DFT results

| formula | symmetry | theory | net magnetization [μB/atom] |
|---|---|---|---|
| Co4Cu | I4/m, No. 87 | GAM | 1.4 |